{"compound": "Rh-Au compound Rh7Au", "space_group": "Fm-3m", "method": "HSE12s", "lowest optical phonon at the zone centre (negative if imaginary) [cm⁻¹]": 107.3}
{"compound": "Na2FeRuO6 (sodium iron ruthenium oxide)", "space_group": "R-3", "method": "HSE06", "remark": "doubtful", "magnetic moment [μB per atom]": 0.23}
{"compound": "Ti6CoPt", "space_group": "I4/mmm", "system": "+1% biaxial strain in the (001) plane", "method": "r²SCAN", "strain normal to the (001) plane [%]": -1.166}
{"compound": "CoNiV2Sb4 (cobalt nickel vanadium antimonide)", "space_group": "P-3m1", "system": "ε_biax = -0.75% in the (0001) plane", "method": "r²SCAN", "density of states within about 0.2 eV of the Fermi level [states/eV per atom]": 0.714, "energy relative to the unstrained cell [meV/atom]": 0.930, "mean in-plane stress, positive in tension [GPa]": -1.104}
{"compound": "ordered BaZr0.75Ti0.25O3", "space_group": "P4/mmm", "system": "P = 4 GPa", "method": "r²SCAN", "remark": "doubtful", "hole mass (harmonic mean over directions) [m_e]": 1.450}
{"compound": "ordered Rb2K0.5Na0.5Sb", "space_group": "P-6m2", "method": "optB86b-vdW", "volume [Å³ per atom]": 43.2}
{"compound": "Pt-Co-Cu-Al compound Pt4CoCuAl6", "space_group": "I4/mmm", "method": "PET-OMAD-S (machine-learned potential)", "volume [Å³ per atom]": 13.6}
{"compound": "Re-Pd-Au compound RePd6Au2", "space_group": "C2/m", "method": "r²SCAN", "volume [Å³ per atom]": 15.4}